Calculations on ZrTi3O8 [Cm] with PBEsol yield a conduction-band effective mass of 0.66 m₀.